Formula & Symmetry & System & Method & Remark & Result \\
\hline
TiNbCu3 & I4mm & +1.5% shear strain between [110] and [001] & PET-OMat-S (machine-learned potential) & - & energy relative to the unstrained cell 0.736 meV/atom; shear stress 1.108 GPa \\
trigonal Cd₄Hg₂STe₅ & P3m1 & uniaxial strain ∥ [0001]: -2% & MACE-MPA-0 (machine-learned potential) & - & energy relative to the unstrained cell 2.081 meV/atom; uniaxial stress, positive in tension -0.929 GPa \\
tetragonal K₃O₈Ta & I4̄2m & biaxial ε_∥ = +0.8%, (001) plane & PET-OMAD-S (machine-learned potential) & - & energy relative to the unstrained cell 0.598 meV/atom; mean in-plane stress, positive in tension 0.785 GPa \\
tetragonal Co₅Fe₂ & I4/mmm & biaxial ε_∥ = -1%, (001) plane & r²SCAN & doubtful & energy relative to the unstrained cell 1.697 meV/atom; mean in-plane stress, positive in tension -2.076 GPa \\
orthorhombic CuLuS₃Sr & Cmcm & biaxial ε_∥ = -1.5%, (001) plane & PET-OMAD-S (machine-learned potential) & - & energy relative to the unstrained cell 4.107 meV/atom; mean in-plane stress, positive in tension -2.175 GPa \\
LaRu4P12 & Im-3 & -1% biaxial strain in the (001) plane & PET-MAD-S 1.6 (machine-learned potential) & - & energy relative to the unstrained cell 2.956 meV/atom; mean in-plane stress, positive in tension -3.126 GPa \\
rhombohedral Co₄Ni₂Rh & R3m & +3% equibiaxial strain in (0001), other strain components zero & PET-OMat-S (machine-learned potential) & - & energy relative to the unstrained cell 26.97 meV/atom; mean in-plane stress, positive in tension 12.07 GPa \\
trigonal HgN₂Si & P3m1 & biaxial ε_∥ = +1.2%, (112̄0) plane & MACE-MPA-0 (machine-learned potential) & - & energy relative to the unstrained cell 3.760 meV/atom; mean in-plane stress, positive in tension 3.992 GPa \\
MoWS4 & P-6m2 & +1% biaxial strain in the (0001) plane, other dimensions held & GFN1-xTB (tight binding) & doubtful: it relaxed to a cell whose proportions differ from the given one's by over 8% & energy relative to the unstrained cell 2.310 meV/atom; mean in-plane stress, positive in tension 2.111 GPa \\
rhombohedral ordered CdS₀.₅Se₀.₅ & R3m & biaxial ε_∥ = +1%, (0001) plane & Stillinger-Weber (force field) & - & energy relative to the unstrained cell 2.024 meV/atom; mean in-plane stress, positive in tension 1.218 GPa \\
orthorhombic perovskite potassium metaniobate & - & +3% [001]/[010] shear strain & GGA-PBE & - & energy relative to the unstrained cell 0.502 meV/atom; shear stress 0.398 GPa \\
tetragonal ordered Sr₀.₅Ba₀.₅TiO₃ & P4/mmm & biaxial ε_∥ = -1%, (001) plane & rigid-ion Morse (force field) & - & energy relative to the unstrained cell 1.837 meV/atom; mean in-plane stress, positive in tension -2.416 GPa \\
Ag3Al5 & P4/mmm & +3% biaxial strain in the (001) plane, other dimensions held & EAM (force field) & - & energy relative to the unstrained cell 17.23 meV/atom; mean in-plane stress, positive in tension 4.753 GPa \\
trigonal ordered GaP₀.₅As₀.₅ & P3m1 & biaxial ε_∥ = -3%, (0001) plane & GFN1-xTB (tight binding) & - & energy relative to the unstrained cell 20.09 meV/atom; mean in-plane stress, positive in tension -4.858 GPa \\
zinc-blende aluminum monophosphide & - & +3% equibiaxial strain in (111), other strain components zero & GFN1-xTB (tight binding) & - & energy relative to the unstrained cell 18.32 meV/atom; mean in-plane stress, positive in tension 4.335 GPa \\
rhombohedral Nb₆Zn₇ & R3̄m & biaxial ε_∥ = -3%, (0001) plane & SevenNet-0 (machine-learned potential) & - & energy relative to the unstrained cell 14.73 meV/atom; mean in-plane stress, positive in tension -5.218 GPa \\
InGaO3 & Cm & -3% biaxial strain in the (100) plane & GGA-PBE & - & energy relative to the unstrained cell 12.29 meV/atom; mean in-plane stress, positive in tension -5.077 GPa \\
tetragonal Fe₂Mn₂Ni₃Pd & P4mm & uniaxial strain ∥ [001]: -1.5% & PET-OMat-S (machine-learned potential) & - & energy relative to the unstrained cell 0.659 meV/atom; uniaxial stress, positive in tension -1.140 GPa \\
rock-salt NaCl & Fm-3m & +3% uniaxial strain along [111] & PBE+D3 & - & energy relative to the unstrained cell 1.968 meV/atom; uniaxial stress, positive in tension 0.991 GPa \\
cubic CaO₄Rh₂ & Fd3̄m & +4.5% [001]/[110] shear strain & GGA-PBE & - & energy relative to the unstrained cell 4.802 meV/atom; shear stress 2.684 GPa \\
orthorhombic ordered Mg₀.₅Zn₀.₅O & Pmc2₁ & uniaxial strain ∥ [100]: -1.6% & LDA & - & energy relative to the unstrained cell 1.191 meV/atom; uniaxial stress, positive in tension -2.089 GPa \\
rhombohedral ordered Hg₀.₅Zn₀.₅Se₀.₅Te₀.₅ & R3m & uniaxial strain ∥ [112̄0]: +1% & Stillinger-Weber (force field) & - & energy relative to the unstrained cell 0.460 meV/atom; uniaxial stress, positive in tension 0.536 GPa \\
orthorhombic ordered Ta₀.₅Nb₀.₅MoS₄ & Imm2 & biaxial ε_∥ = +1%, (010) plane & PBE+D3(BJ) & - & energy relative to the unstrained cell 2.635 meV/atom; mean in-plane stress, positive in tension 2.562 GPa \\
rhombohedral ordered FeGe₀.₂₅Si₀.₇₅ & R3 & biaxial ε_∥ = +1%, (0001) plane & MACE-MPA-0 (machine-learned potential) & - & energy relative to the unstrained cell 2.582 meV/atom; mean in-plane stress, positive in tension 3.592 GPa \\